Calculations on AgRhCaSrN in No. 47 with RPA@r2SCAN yield an energy of mixing from Ca2RhAgN and Sr2RhAgN in the P4/mmm structure of 15.56 meV/atom.